First-principles data

HSE06 gives Cd4ZnS4Se in R3m ((0001)-plane biaxial strain: +3.6%, cell clamped out of plane) a calculated Eg of 1.88 eV.